- V₅Si₃ on top of Ga₂AsSb(110): r2SCAN meta-GGA γ_int 1.40 J m-2
- MgB₂(10−11)–Ir(111) interface: r2SCAN+rVV10 (remark: this method failed its lab check) separation work 3.98 J m-2, interfacial work of adhesion (bounded above by 2γ of the metal) 3.98 J m-2, Young–Dupré contact angle 68 °
- BaNbO₃(110)/SiGe(110) stack: r2SCAN+rVV10 shortest interatomic distance across the interface 1.73 Å, interfacial dipole energy -1.58 eV
- α-silicon nitride-type Si₃N₄(0001)–Fe(110) interface: r2SCAN+rVV10 (remark: this method failed its lab check) separation work 2.64 J m-2, interfacial work of adhesion (bounded above by 2γ of the metal) 2.64 J m-2, Young–Dupré contact angle 94 °
- P4bm Ba2TiSi2O8(100) on F-43m BN(111)B: r2SCAN+rVV10 ideal work of separation (W_sep) 2.67 J m-2, shortest interatomic distance across the interface 1.38 Å, interfacial dipole energy -2.80 eV
- BaTe₃(001)/Bi₂OS₂(001) stack: r2SCAN+rVV10 ideal work of separation (W_sep) 0.23 J m-2, shortest interatomic distance across the interface 3.50 Å, interfacial dipole energy -0.19 eV
- oxygen interstitial defect at the interface formed by Si₀.₅Ge₀.₅ on the (001) face of silicon, 0.84×10¹⁴ cm⁻²: r2SCAN meta-GGA (remark: the alloy is an ordered stand-in) segregation energy relative to bulk silicon -0.07 eV, segregation energy from bulk Si₀.₅Ge₀.₅ 0.04 eV, band offset shift (Si₀.₅Ge₀.₅ − Si) 0.01 eV
- LuSi on Si(001), with segregated P: r2SCAN meta-GGA γ_int 0.88 J m-2
- I4/mmm Dy2O2Te(103) on Pnma LaLuO3(100): r2SCAN+rVV10 with HSE06 band edges (remark: 4f levels left out) VBO (film − the substrate) 2.67 eV, CBO (film − the substrate) -2.22 eV
- Ac(100)/BaO(100) stack: r2SCAN+rVV10 shortest interatomic distance across the interface 2.46 Å, interfacial dipole energy 1.85 eV
- Ni(111)/Rb₂P₃(111) stack: r2SCAN+rVV10 shortest interatomic distance across the interface 2.10 Å, interfacial dipole energy 3.26 eV
- VRh₃ on top of diamond(111): r2SCAN meta-GGA γ_int 3.37 J m-2